{"compound": "pristine W(110)", "system": "surface W atom (bonded to H and 10 W; level with the adsorbate-free surface's top heavy atom; one of 2 alike) beside the adsorbed product of the step AlHMe2 → AlMe2* + H*, coverage = 0.88/nm2", "method": "PBEsol ΔSCF on r2SCAN+rVV10 geometries", "remark": "its lab check passed, but had no case like this; the product may have lower forms", "W 4f7/2 BE (vs. EF, one-point calibration to experiment) [eV]": 31.21, "W 4f7/2 BE shift from the substrate signal [eV]": -0.18}